With PBE0-D3(BJ)//ωB97X-D3(BJ), we obtain for the gas-phase ion-pair formation e⁻ + YMe → Y⁺ + CH3⁻ + e⁻ (remark: not checked against measurements; a ground state's spin is unsure) a thermochemical threshold energy at 0 K of 9.08 eV.
Calculations on electron-impact ion-pair formation from gas-phase RuOF₃ giving RuOF₂⁺ and F⁻ with PBE0-D3(BJ)//ωB97X-D3(BJ) (remark: not checked against measurements; a ground state's spin is unsure) yield a thermochemical threshold energy at 0 K of 10.35 eV.
With PBE0-D3(BJ)//ωB97X-D3(BJ), we obtain for the gas-phase dissociative ionization e⁻ + MoCl4(PMe3)2 → MoCl3(PMe3)2 + Cl⁺ + 2 e⁻ (remark: not checked against measurements) a thermochemical threshold energy at 0 K of 16.17 eV.
Calculations on the gas-phase ion-pair formation e⁻ + RuCp(allyl) → RuCp⁺ + allyl⁻ + e⁻ with r2SCAN-D4//ωB97X-D3(BJ) (remark: not checked against measurements) yield a thermochemical threshold energy at 0 K of 9.26 eV.